Simulation summary

When Cu2SmO4 (C2/c, No. 15) is calculated with r²SCAN, the max. AM spin splitting is 0.16 eV, the mean altermagnetic spin-splitting energy ⟨ΔE⟩ is 0.033 eV and the energy gain of the most stable altermagnetic configuration over the lowest non-altermagnetic one is 1.8 meV per magnetic atom.
When Zr3Nb6Ga (P4/mmm) is calculated with GGA-PBE, the magnetic moment per atom is 0.00 μB per atom.
When LiInMo2O8 (C2/c) is calculated with r2SCANh, the computed Eg^dir is 4.16 eV and the ρ is 5.40 g/cc. As measured, LiInMo2O8 (phase not stated) has a density of 4.21 g/cm³ (single crystal).
When Li2NiF4 (dilithium nickel tetrafluoride) (Imma, No. 74) is calculated with GGA-PBE, the maximum local magnetic moment is 1.64 Bohr magnetons, the magnetisation μ0M is 0.00 T and the magnetic energy difference ΔE = E_other − EFM (lowest-energy other order) is -2 meV per magnetic atom.
We ran GGA-PBE on Nb (columbium) and found that its magnetic moment per atom is 0.00 μB per atom.
We ran GGA-PBE on Cs2PtS2 (Immm) and found that its magnetic moment per atom is 0.00 μB per atom.
When MnLi2H5 (Cmcm, No. 63) is calculated with GGA-PBE, the mean atomic volume is 6.9 Å3/atom.
We ran PBE linear response on VLuGe (I4/mmm, No. 139) (transition: Néel) and found that its θCW (linear response) is -825 K, its magnon bandwidth from linear-response theory is 229 meV and its spin-wave speed c from linear-response exchange parameters is 63.3 km/s.